HSEsol gives LiSr8Co14RuO32 (Pm) a formation enthalpy of -1.85 eV atom⁻¹. DFT (r2SCAN) gives CsZr2N3 (P-6m2) a formation enthalpy of -1.34 eV atom⁻¹. DFT (r2SCAN) gives triclinic Mn6Fe4Ge5Si (#1) a formation enthalpy of -0.15 eV atom⁻¹. DFT (PBEsol) gives TiGeSi (Cmcm) a formation enthalpy of -0.59 eV atom⁻¹. r2SCAN+rVV10 predicts that monoclinic BiScO4 (#13) has a formation enthalpy of -2.13 eV atom⁻¹. DFT (r2SCAN) predicts that ZnIn14TcO24 (P-1) has a formation enthalpy of -1.81 eV atom⁻¹. r2SCAN+rVV10 predicts that Cs3Ga6Ge7As4 (F-43m) has a formation enthalpy of -0.28 eV atom⁻¹. r2SCAN+rVV10 gives monoclinic Pt4CuAg3 (#10) a formation enthalpy of -0.09 eV atom⁻¹. DFT (r2SCAN) predicts that AgHfTi2Se6 (P-31m) has a formation enthalpy of -1.21 eV atom⁻¹. r2SCAN+rVV10 predicts that monoclinic AgCoTe4 (#14) has a formation enthalpy of -0.10 eV atom⁻¹. r2SCAN+rVV10 gives cubic La4As3H3 (#220) a formation enthalpy of -1.23 eV atom⁻¹. r2SCAN+rVV10 predicts that rhombohedral In3Te4Se (#166) has a formation enthalpy of -0.33 eV atom⁻¹.